NiZn6 [Cmcm]; r²SCAN; N(EF): 0.26 per eV per atom